Calculated properties

When gaseous [La(NH2)3]2 is calculated with PBE0-D3(BJ), the shortest La-N distance (centre to ligand) is 2.302 Å, the longest La-N distance (centre to ligand) is 2.576 Å, the intrinsic atomic orbital charge on the central La is 1.25 e, the Bader charge on the central La is 2.11 e and the distance between the two central atoms is 3.186 Å.
We ran PBE0-D3(BJ) on gaseous [La(NCO)3]2 and found that its shortest La-N distance (centre to ligand) is 2.263 Å, its longest La-N distance (centre to ligand) is 2.446 Å, its intrinsic atomic orbital charge on the central La is 1.42 e, its Bader charge on the central La is 2.28 e and its distance between the two central atoms is 4.723 Å.
We ran PBE0-D3(BJ) on gaseous [La(NHMe)3]2 and found that its shortest La-N distance (centre to ligand) is 2.273 Å, its longest La-N distance (centre to ligand) is 2.534 Å, its intrinsic atomic orbital charge on the central La is 1.15 e, its Bader charge on the central La is 2.05 e and its distance between the two central atoms is 3.896 Å.
We ran ωB97X-D3(BJ) on gaseous La(iPr-fmd)2⁻ (singlet, anion of: bis(N,N'-diisopropylformamidinato)lanthanum) and found that its shortest La-N distance (center to ligand) is 2.555 Å, its longest La-N distance (center to ligand) is 2.562 Å, its smallest N-La-N angle is 54 degrees and its largest N-La-N angle is 157 degrees.
When gaseous La(iPr-fmd)2 (name: bis(N,N'-diisopropylformamidinato)lanthanum) is calculated with ωB97X-D3(BJ), the shortest La-N distance (center to ligand) is 2.485 Å, the longest La-N distance (center to ligand) is 2.508 Å, the smallest N-La-N angle is 55 degrees and the largest N-La-N angle is 140 degrees.